DFT results

Compound & Functional & Remark & Segregation energy from its most stable site in bulk Ir (negative if bound) [eV] \\
\hline
grain-boundary diffusion of Ag along the Σ11 (113)[1-10] symmetric tilt boundary of fcc Ir & RPBE & the same calculation in r2SCAN missed its lab check & -0.43 \\